Simulation summary

CaAl2Te4 (P-42m, no. 111)
functional: PET-OMAD-S (machine-learned potential)
bulk modulus: 25 GPa

CsYO2 (P63/mmc), at 10 GPa
functional: r2SCAN
bulk modulus: 131 GPa

CaHfCl6 (R-3, no. 148)
functional: PET-OMat-S (machine-learned potential)
bulk modulus: 13 GPa

CaMg5GaSn (C2/c)
functional: PET-MAD-S 1.6 (machine-learned potential)
bulk modulus: 40 GPa

Ag3AuO6 (P1, no. 1)
functional: PBEsol
bulk modulus: 91 GPa

SbGaO3 (Pm-3m, no. 221)
functional: PBEsol
bulk modulus: 191 GPa

Mg2NiCu3 (R-3m, no. 166)
functional: PET-OMat-S (machine-learned potential)
bulk modulus: 100 GPa

TaCu3 (Fm-3m, no. 225)
functional: r2SCAN
bulk modulus: 193 GPa

MnNiZn2 (I4/mmm, no. 139), under 3 GPa
functional: SevenNet-l3i5 (machine-learned potential)
bulk modulus: 154 GPa

Zn4SSe2Te (P-4m2, no. 115)
functional: MACE-MPA-0+D3(BJ) (machine-learned potential)
bulk modulus: 60 GPa

BiTiO3 (P63/mmc, no. 194)
functional: SevenNet-0 (machine-learned potential)
bulk modulus: 145 GPa

antimony (Sb) (Pm-3m, no. 221)
functional: MACE-MPA-0 (machine-learned potential)
bulk modulus: 47 GPa
experiment: Sb (trigonal, R-3m): bulk modulus = 42 GPa

La3Ru2Pb3 (C2/m)
functional: r2SCAN
bulk modulus: 67 GPa

Ba2SrI6 (P-62m, no. 189)
functional: SevenNet-l3i5 (machine-learned potential)
bulk modulus: 23 GPa

LuOI (P4/nmm), on the lattice of NpOI
functional: r²SCAN+D3(BJ)
bulk modulus: 20 GPa

Ta3TiW2C3 (P3m1, no. 156)
functional: MACE-MPA-0 (machine-learned potential)
remark: doubtful: the cell is unstable against strain in DFT
bulk modulus: 255 GPa

ZnTlGaSe2Te2 (C2, no. 5)
functional: r2SCAN
bulk modulus: 33 GPa

Ca6Cr2O (Fm-3m)
functional: PBEsol
remark: not the ground state
bulk modulus: 32 GPa

Zr2SnSe6 (P-31m, no. 162)
functional: rev-vdW-DF2
bulk modulus: 31 GPa

C12H10Cl2ZnN2O4 (P-1, no. 2)
functional: SevenNet-l3i5+D3(BJ) (machine-learned potential)
bulk modulus: 24 GPa

Ti3Mo2Cu (P4/mmm, no. 123)
functional: r2SCAN
bulk modulus: 158 GPa

NaNbO3 (Pm-3m)
functional: AFQMC
bulk modulus: 207 GPa
experiment: NaNbO3 (Pbcm): bulk modulus = 157.5 GPa (298 K)

MgHg5S6 (C222, no. 21)
functional: r2SCAN
bulk modulus: 58 GPa

HRhS2 (Pmn21, no. 31)
functional: PET-MAD-S 1.6+D3(BJ) (machine-learned potential)
bulk modulus: 43 GPa

Mn2Ru4SiGe (P4/mmm, no. 123), constrained to the Mn2Co4SiGe lattice
functional: SevenNet-0 (machine-learned potential)
bulk modulus: 446 GPa

Rh3Ni5 (I-4m2, no. 119)
functional: PET-OMat-S (machine-learned potential)
bulk modulus: 194 GPa

TiTa2Mo5 (I4/mmm, no. 139)
functional: PET-MAD-S 1.6 (machine-learned potential)
bulk modulus: 177 GPa

Pt2AgCu3 (P4/mmm)
functional: EAM (force field)
bulk modulus: 149 GPa

AlNiO3 (R3c, no. 161), constrained to the TiNiO3 lattice
functional: MACE-MPA-0 (machine-learned potential)
bulk modulus: 106 GPa

ZnIn2PbAs4 (I-42m, no. 121)
functional: PET-OMat-S (machine-learned potential)
bulk modulus: 48 GPa

CaCu2Al (R-3m, no. 166)
functional: MACE-MPA-0 (machine-learned potential)
bulk modulus: 49 GPa

AgCu2SbS4 (I-42m)
functional: PET-MAD-S 1.6 (machine-learned potential)
bulk modulus: 68 GPa